Calculated properties

Task: estimate the r2SCAN+rVV10 result for ScHBrCl (P6$_3$mc).
Answer: maximum phonon wavenumber 1275 1/cm, maximum longitudinal phonon frequency at the Gamma point 1271 1/cm, average phonon frequency ⟨ω⟩ 420 1/cm, Debye temperature from the mean lattice vibrational frequency 806 K, maximum phonon gap 593 1/cm and zero-point vibrational energy 78.2 meV atom⁻¹

Task: estimate the r2SCAN result for HfLi$_2$F$_6$ (P$\bar{3}$1m).
Answer: static ε$_r$ 8.5

Task: estimate the r2SCAN result for Li2SeO4·H2O (P21).
Answer: peak center of the strongest Raman line 851 1/cm, percentage contribution of the strongest mode to the total integrated Raman intensity 26, Raman efficiency of the strongest peak 75 ×10⁻⁹ per cm per sr, total Raman scattering efficiency 290 ×10⁻⁹ per cm per sr and average electronic permittivity ε$_{el}$ 2.34

Task: estimate the r2SCAN+U with spin–orbit coupling result for positive charge carriers (holes) in 2H delafossite CoAgO$_2$.
Answer: peak relaxation-time-normalized power factor at 300 K 43 ×10¹⁰ W/(m K² s), peak relaxation-time-normalized power factor at 600 K 68 ×10¹⁰ W/(m K² s) and peak relaxation-time-normalized power factor at 900 K 82 ×10¹⁰ W/(m K² s)

Q: What does r2SCAN with spin–orbit coupling give for SnAg$_2$Se$_2$S (Cmc2$_1$) (remark: The undoped crystal's own electrons and holes change the coefficient by 10 μV/K or more up to 10¹⁸ per cm³ at 300 K, up to 10¹⁹ at 600 K and up to 10²⁰ at 900 K, and the second set's often at heavier doping and lower temperature too. Those values, of which some even have their sign reversed, hang on the gap, and on giving electrons and holes the same relaxation time. r2SCAN usually makes a gap too narrow. HSE06 gives these bands a gap of 0.80 eV)?
A: The intrinsic σ/τ along the a axis at 300 K is 0.012 ×10¹⁸ per Ω m s, the intrinsic σ/τ along the a axis at 600 K is 0.31 ×10¹⁸ per Ω m s, the intrinsic σ/τ along the a axis at 900 K is 1.1 ×10¹⁸ per Ω m s, the b-axis electrical conductivity per relaxation time σ/τ of the undoped material at 300 K is 0.016 ×10¹⁸ per Ω m s, the b-axis electrical conductivity per relaxation time σ/τ of the undoped material at 600 K is 0.41 ×10¹⁸ per Ω m s and the b-axis electrical conductivity per relaxation time σ/τ of the undoped material at 900 K is 1.4 ×10¹⁸ per Ω m s.

Q: What does r2SCAN give for AlScZn$_3$O$_6$ (R3m)?
A: The n (E ⊥ c) is 1.967 and the refractive index for polarisation parallel to the c-axis is 1.929.

Task: estimate the r2SCAN+rVV10 result for ZnTiF$_6$·6H$_2$O (R$\bar{3}$).
Answer: mean phonon frequency ⟨ω⟩ for Zn atoms 161 1/cm, mean phonon frequency ⟨ω⟩ for Ti atoms 358 1/cm, mean phonon frequency ⟨ω⟩ for O atoms 399 1/cm, mean phonon frequency ⟨ω⟩ for H atoms 1681 1/cm and mean phonon frequency ⟨ω⟩ for F atoms 275 1/cm

Task: estimate the r2SCAN with spin–orbit coupling result for ZrSeS (P3m1) (remark: The undoped crystal's own electrons and holes change the coefficient by 10 μV/K or more up to 10¹⁹ per cm³ at 900 K, and the second set's often at heavier doping and lower temperature too. Those values hang on the gap, and on giving electrons and holes the same relaxation time. r2SCAN usually makes a gap too narrow. HSE06 gives these bands a gap of 1.19 eV).
Answer: intrinsic σ/τ along the a axis at 600 K 0.0050 ×10¹⁸ per Ω m s, intrinsic σ/τ along the a axis at 900 K 0.14 ×10¹⁸ per Ω m s, ratio of c-axis electrical conductivity to relaxation time at 600 K without doping 0.0022 ×10¹⁸ per Ω m s and ratio of c-axis electrical conductivity to relaxation time at 900 K without doping 0.059 ×10¹⁸ per Ω m s

Task: estimate the r2SCAN result for phenacite-type WLi$_2$O$_4$.
Answer: maximum phonon wavenumber 958 1/cm, average phonon frequency ⟨ω⟩ 407 1/cm, Debye temperature from the mean lattice vibrational frequency 780 K, maximum phonon gap 289 1/cm, zero-point vibrational energy 75.6 meV atom⁻¹ and c$_v$ at 298 K 0.480 J g⁻¹ K⁻¹
As measured, WLi2O4 (R-3) has a Debye temperature of 172 K (effective value from 183W recoil-free fraction, anhydrous, Mössbauer recoil-free fraction).

Task: estimate the r2SCAN result for AgLa$_3$GeS$_7$ (P6$_3$) (at 600 K).
Answer: κ$_L$ ∥ a (within one 100 nm grain) 0.73 W/m-K, lattice thermal conductivity along the b axis within a single 100 nm grain 0.73 W/m-K and lattice thermal conductivity along the c axis within a single 100 nm grain 1.4 W/m-K

Q: What does r2SCAN give for RhPtAgO$_4$ (Imma) (at 600 K)?
A: The frequency below which phonons contribute 50% of κ$_L$ is 118 1/cm and the frequency below which phonons contribute 90% of κ$_L$ is 300 1/cm.

Task: estimate the r2SCAN with spin–orbit coupling result for electrons in the conduction band of Bi$_2$Ba$_5$OSe (P4/mmm) (remark: The undoped crystal's own electrons and holes change the coefficient by 10 μV/K or more up to 10¹⁸ per cm³ at 600 K and up to 10¹⁹ at 900 K, and the second set's often at heavier doping and lower temperature too. Those values, of which some even have their sign reversed, hang on the gap, and on giving electrons and holes the same relaxation time. r2SCAN usually makes a gap too narrow. HSE06 gives these bands a gap of 0.44 eV).
Answer: peak relaxation-time-normalized power factor at 300 K 8.0 ×10¹⁰ W/(m K² s), peak relaxation-time-normalized power factor at 600 K 22 ×10¹⁰ W/(m K² s) and peak relaxation-time-normalized power factor at 900 K 37 ×10¹⁰ W/(m K² s)